Sn₂OI₂ (C2/m) was studied in r2SCAN+rVV10, where its magnetization M equals 0.00 μB/atom.
CoHfScAs₂ (R3m) was studied in r2SCAN, where its magnetization M equals 0.00 μB/atom.
Na2MnSnS4 (P2/m) was studied in r2SCAN, where its magnetization M equals 0.00 μB/atom.
Within r2SCAN, K2Ni(SeO3)2 (R-3m) is found to have a magnetization M of 0.00 μB/atom.
Ni₂RbN (Fd3̄m) was studied in r2SCAN, where its magnetization M equals 0.50 μB/atom.
Within r2SCAN, NpH₃ (P6₃/mmc) is found to have a magnetization M of 0.00 μB/atom.
Within r2SCAN, olivine YNaGeO₄ is found to have a magnetization M of 0.00 μB/atom.
TiFe₂NiO₆ (R3) was studied in r2SCAN+U, where its magnetization M equals 0.20 μB/atom.
TbCsS₂ (C2/c) was studied in r2SCAN (remark: 4f moments left out), where its magnetization M equals 0.00 μB/atom.
Ba2MnHg2As2O2 (I4/mmm) was studied in r2SCAN, where its magnetization M equals 0.00 μB/atom.
Within r2SCAN+D4, AlPt₂IBr₆ (P1̄) is found to have a magnetization M of 0.00 μB/atom.
Within r2SCAN+rVV10, BiK₂Br₆ (P2₁/c) is found to have a magnetization M of 0.00 μB/atom.
Within r2SCAN+rVV10, ordered Rb₃I₁.₅Cl₀.₅ (R3̄c) is found to have a magnetization M of 0.00 μB/atom.
Within r2SCAN, AuPtK₃C₄ (P6₃mc) is found to have a magnetization M of 0.00 μB/atom.
CsFeSiO4 (P63) was studied in PBE, where its magnetization M equals 0.00 μB/atom.
LiCo3C (Pm-3m) was studied in r2SCAN, where its magnetization M equals 0.91 μB/atom.
Al₂NiCa (Cmcm) was studied in r2SCAN, where its magnetization M equals 0.00 μB/atom.
Within r2SCAN, MoTiAs (P6̄2m) is found to have a magnetization M of 0.00 μB/atom.
PbInPdBa₅ (Fmmm) was studied in r2SCAN, where its magnetization M equals 0.00 μB/atom.
Pt₂PdEr (P4/mmm) was studied in r2SCAN (remark: 4f moments left out), where its magnetization M equals 0.00 μB/atom.
ordered Ba₀.₇₅Sr₀.₂₅O (Pm3̄m) was studied in r2SCAN, where its magnetization M equals 0.00 μB/atom.
CoFe₇N (I4̄m2) was studied in r2SCAN, where its magnetization M equals 2.28 μB/atom.
RuV₄C₃ (R3̄m) was studied in r2SCAN, where its magnetization M equals 0.00 μB/atom.
RhNdSi (I4₁md) was studied in r2SCAN (remark: 4f moments left out), where its magnetization M equals 0.00 μB/atom.